According to B3LYP-D4/C-PCM with no outer waters, the [Ru(C2H7NO)(H2O)4]³⁺ complex in water (octahedral, doublet, ligand bound by 1 alcohol OH and 1 amine N, protonated at coordinated alcohol O; ligand, in any protonation state: ethanolamine) has an O–H bond length for the most positively charged H of 0.975 Å, a zero-point energy correction of 545.2 kJ/mol and a coordination number of Ru of 6.
At the B3LYP-D4/C-PCM with no outer waters level, [Sn(H3SiO4)(H2O)4]⁺(aq) (roughly square pyramidal, singlet, ligand bound by 1 O, protonated at O ×3; ligand, in any protonation state: silicate) shows an O–H bond length for the most positively charged H of 0.972 Å, a zero-point energy correction of 377.0 kJ/mol and a coordination number of Sn of 5.
At the B3LYP-D4/C-PCM with no outer waters level, [CrF(OH)(H2O)4]⁺(aq) (octahedral coordination, spin quartet) shows an O–H bond length for the most positively charged H of 0.973 Å, a zero-point energy correction of 302.9 kJ/mol and a coordination number of Cr of 6.
At the B3LYP-D4/C-PCM with no outer waters level, [Ru(HO2)(OH)(H2O)4]²⁺ dissolved in water (octahedral, triplet, ligand bound by 1 O, protonated at O; ligand, in any protonation state: peroxide) shows an O–H bond length for the most positively charged H of 0.975 Å, a zero-point energy correction of 352.8 kJ/mol and a coordination number of Ru of 6.
At the B3LYP-D4/C-PCM with no outer waters level, [Sn(HO2)(OH)4(H2O)]⁻ in aqueous solution (octahedral, singlet, ligand bound by 1 O, protonated at O; ligand, in any protonation state: peroxide) shows an O–H bond length for the most positively charged H of 0.972 Å, a zero-point energy correction of 243.9 kJ/mol and a coordination number of Sn of 6.
According to B3LYP-D4/C-PCM with no outer waters, [TiOF2(OH)2]2- in aqueous media (spin singlet, distorted square-pyramidal coordination) has an O–H bond length for the most positively charged H of 0.968 Å, a zero-point energy correction of 81.8 kJ/mol and a coordination number of Ti of 5.
According to B3LYP-D4/C-PCM with no outer waters, [TaF2(OH)4]⁻ in aqueous solution (octahedral structure, 2S + 1 = 1) has an O–H bond length for the most positively charged H of 0.968 Å, a zero-point energy correction of 141.9 kJ/mol and a coordination number of Ta of 6.
According to B3LYP-D4/C-PCM with no outer waters, [TaF2(OH)3(H2O)](aq) (geometry: distorted octahedral, multiplicity: 1) has an O–H bond length for the most positively charged H of 0.972 Å, a zero-point energy correction of 172.2 kJ/mol and a coordination number of Ta of 6.
According to B3LYP-D4/C-PCM with no outer waters, aqueous [HfF3(H2O)5]⁺ (dodecahedral, singlet) (remark: a structure keeps a stray imaginary mode) has an O–H bond length for the most positively charged H of 0.972 Å, a zero-point energy correction of 340.2 kJ/mol and a coordination number of Hf of 8.
At the B3LYP-D4/C-PCM with no outer waters level, aqueous [TaO(C2HO4)(C2O4)(H2O)2] (pentagonal bipyramidal, singlet, ligand bound by 4 carboxyl O, protonated at carboxyl O; ligand, in any protonation state: oxalate) shows an O–H bond length for the most positively charged H of 0.981 Å, a zero-point energy correction of 309.7 kJ/mol and a coordination number of Ta of 7.
According to B3LYP-D4/C-PCM with no outer waters, [SnCl(OH)(H2O)2](aq) (seesaw, S = 0) has an O–H bond length for the most positively charged H of 0.972 Å, a zero-point energy correction of 157.4 kJ/mol and a coordination number of Sn of 4.
At the B3LYP-D4/C-PCM with no outer waters level, [Ge(C2H4NO2)(OH)3](aq) (trigonal bipyramidal, singlet, ligand bound by 1 O on N and 1 carbonyl O, protonated at amide N; ligand, in any protonation state: acetohydroxamate) shows an O–H bond length for the most positively charged H of 0.971 Å, a zero-point energy correction of 287.2 kJ/mol and a coordination number of Ge of 5.